Computed values

We ran DFT (PBE) on AlIrRuTi (P4mm) ((110) plane strained biaxially by +3.6%) and found that its energy relative to the unstrained cell is 43.14 meV/atom and its mean in-plane stress, positive in tension is 12.56 GPa.
When Cd3SSeTe (P3m1, #156) (+3% (0001) biaxial strain, out-of-plane dimension fixed) is calculated with DFT (PBEsol), the energy relative to the unstrained cell is 15.88 meV/atom and the mean in-plane stress, positive in tension is 2.970 GPa.
We ran DFT-LDA on CdPb<sub>3</sub>SeTe<sub>3</sub> (Pmmm) (-3.6% [010] uniaxial strain, lateral dimensions fixed) (remark: doubtful) and found that its energy relative to the unstrained cell is 17.84 meV/atom.
When chromium nitride (CrN) (I4/mmm) (+2.25% [110]/[001] shear strain) is calculated with PET-OMat-S (machine-learned potential), the energy relative to the unstrained cell is 1.439 meV/atom and the shear stress is 2.385 GPa.
When Ga<sub>3</sub>NO<sub>3</sub> (P6<sub>3</sub>/m) ((0001) plane strained biaxially by -0.5%) is calculated with PET-OMAD-S (machine-learned potential), the energy relative to the unstrained cell is 0.554 meV/atom and the mean in-plane stress, positive in tension is -1.333 GPa.
When YInGa2Al2P6 (Cm) (-0.8% biaxial strain in the (010) plane) is calculated with DFT (PBEsol), the energy relative to the unstrained cell is 1.307 meV/atom and the mean in-plane stress, positive in tension is -1.103 GPa.
We ran MACE-MPA-0 (machine-learned potential) on Ga2Al2N3P (Cm) (+3.6% uniaxial strain along [010]) and found that its energy relative to the unstrained cell is 8.268 meV/atom and its uniaxial stress, positive in tension is 5.406 GPa.
When Ruddlesden-Popper Sr2SnO4 (I4/mmm) (+1.5% biaxial strain in the (001) plane, other dimensions held) is calculated with PET-MAD-S 1.6 (machine-learned potential), the energy relative to the unstrained cell is 5.416 meV/atom and the mean in-plane stress, positive in tension is 3.736 GPa.
We ran DFT (PBE) on Bi2RuFeO6 (R3) (+1% biaxial strain in the (0001) plane) (remark: doubtful) and found that its energy relative to the unstrained cell is 1.662 meV/atom and its mean in-plane stress, positive in tension is 2.103 GPa.
When Ti<sub>3</sub>SrBa<sub>2</sub>O<sub>9</sub> (P4/mmm) (uniaxial strain ∥ [100]: -4.5%) is calculated with PET-OMat-S (machine-learned potential), the energy relative to the unstrained cell is 22.13 meV/atom and the uniaxial stress, positive in tension is -12.91 GPa.
We ran r2SCAN+D4 on ordered CdS<sub>0.5</sub>Se<sub>0.5</sub> (P4/mmm) (uniaxial strain ∥ [001]: -0.8%) and found that its energy relative to the unstrained cell is 0.481 meV/atom and its uniaxial stress, positive in tension is -0.915 GPa.
When In2AlP2As (Cm) (+2% uniaxial strain along [010], other dimensions held) is calculated with DFT (PBEsol), the energy relative to the unstrained cell is 3.573 meV/atom and the uniaxial stress, positive in tension is 2.337 GPa.
We ran MACE-MPA-0+D3(BJ) (machine-learned potential) on trigonal tellurium (uniaxial strain ∥ [1-100]: +1.2%) (remark: doubtful: it relaxed to a cell whose proportions differ from the given one's by over 8%) and found that its energy relative to the unstrained cell is 0.278 meV/atom and its uniaxial stress, positive in tension is 0.233 GPa.
We ran PET-MAD-S 1.6 (machine-learned potential) on silicon (Si) (C2/m) (uniaxial strain ∥ [100]: +1.2%) and found that its energy relative to the unstrained cell is 1.149 meV/atom and its uniaxial stress, positive in tension is 1.450 GPa.
When Pd4Se3S5 (R3) (+2% biaxial strain in the (10-10) plane) is calculated with DFT (PBEsol), the energy relative to the unstrained cell is 4.560 meV/atom and the mean in-plane stress, positive in tension is 2.201 GPa.
We ran DFT (PBE) on ordered Hf<sub>0.75</sub>Zr<sub>0.25</sub>O<sub>2</sub> (I-42m) ((100) plane strained biaxially by +1.2%) and found that its energy relative to the unstrained cell is 3.146 meV/atom and its mean in-plane stress, positive in tension is 3.599 GPa.
When HfSi<sub>5</sub>N<sub>8</sub> (I-4) (uniaxial strain ∥ [001]: -1.6%) is calculated with PET-MAD-S 1.6 (machine-learned potential), the energy relative to the unstrained cell is 1.402 meV/atom and the uniaxial stress, positive in tension is -2.557 GPa.
We ran PET-MAD-S 1.6 (machine-learned potential) on molybdenum phosphide (MoP) (P6<sub>3</sub>/mmc) (+3% biaxial strain in (10-10), no Poisson relaxation) and found that its energy relative to the unstrained cell is 41.11 meV/atom and its mean in-plane stress, positive in tension is 14.51 GPa.
When Cd2SO (P4/mmm) (-1% biaxial strain in the (110) plane) is calculated with r2SCAN meta-GGA, the energy relative to the unstrained cell is 1.917 meV/atom and the mean in-plane stress, positive in tension is -1.873 GPa.
When GeSi<sub>11</sub> (P-4m2) (+3.6% biaxial strain in (001), no Poisson relaxation) is calculated with PET-OMat-S (machine-learned potential), the energy relative to the unstrained cell is 30.94 meV/atom and the mean in-plane stress, positive in tension is 6.221 GPa.
When SnSi3 (R3m) (-0.75% biaxial strain in the (0001) plane) is calculated with PET-OMAD-S (machine-learned potential), the energy relative to the unstrained cell is 1.149 meV/atom and the mean in-plane stress, positive in tension is -1.088 GPa.
We ran DFT (PBEsol) on a sheet of MoSeTe (+2.4% biaxial strain in its plane) and found that its energy relative to the unstrained cell is 13.84 meV/atom and its mean in-plane stress, positive in tension is 2.753 N/m.
We ran LAK on tausonite (strontium titanate) ((001) plane strained biaxially by -3%) and found that its energy relative to the unstrained cell is 29.43 meV/atom and its mean in-plane stress, positive in tension is -13.75 GPa.
We ran optB88-vdW on HgZnSn2O6 (R3) (+2.4% biaxial strain in the (0001) plane, other dimensions held) and found that its energy relative to the unstrained cell is 15.92 meV/atom and its mean in-plane stress, positive in tension is 7.707 GPa.
We ran PET-OMat-S (machine-learned potential) on ordered Zr<sub>0.5</sub>Ti<sub>0.5</sub>NbN<sub>2</sub> (R3m) (+2% biaxial strain in (0001), no Poisson relaxation) and found that its energy relative to the unstrained cell is 14.33 meV/atom and its mean in-plane stress, positive in tension is 10.14 GPa.
When ordered Sc<sub>0.5</sub>Al<sub>0.5</sub>N (P-3m1) (+5.4% [1-100]/[0001] shear strain) is calculated with MACE-MPA-0 (machine-learned potential), the energy relative to the unstrained cell is 12.95 meV/atom and the shear stress is 7.702 GPa.
When Ir4Ni4Ge3Si5 (Pm) (+1.8% shear strain between [100] and [001]) is calculated with PET-OMat-S (machine-learned potential), the energy relative to the unstrained cell is 1.355 meV/atom and the shear stress is 1.748 GPa.
We ran MACE-MPA-0 (machine-learned potential) on AlCr<sub>4</sub>CuTe<sub>8</sub> (F-43m) (uniaxial strain ∥ [110]: +1.2%) and found that its energy relative to the unstrained cell is 0.618 meV/atom and its uniaxial stress, positive in tension is 0.648 GPa.
We ran rigid-ion Morse (force field) on zirconia (ZrO<sub>2</sub>) (Pca2<sub>1</sub>) (-3.6% biaxial strain in (100), no Poisson relaxation) and found that its energy relative to the unstrained cell is 64.61 meV/atom and its mean in-plane stress, positive in tension is -26.74 GPa.
We ran SevenNet-l3i5 (machine-learned potential) on Zn<sub>2</sub>MgS<sub>3</sub> (Cc) (+5.4% [001]/[010] shear strain) and found that its energy relative to the unstrained cell is 5.594 meV/atom and its shear stress is 1.568 GPa.
We ran PET-OMat-S (machine-learned potential) on Sn<sub>4</sub>PdAu<sub>3</sub> (P2/m) (uniaxial strain ∥ [100]: -2%) and found that its energy relative to the unstrained cell is 2.874 meV/atom and its uniaxial stress, positive in tension is -2.090 GPa.
When wurtzite cadmium selenide (P6<sub>3</sub>mc) (uniaxial strain ∥ [0001]: -1%) is calculated with DFT (PBEsol), the energy relative to the unstrained cell is 0.567 meV/atom and the uniaxial stress, positive in tension is -0.585 GPa.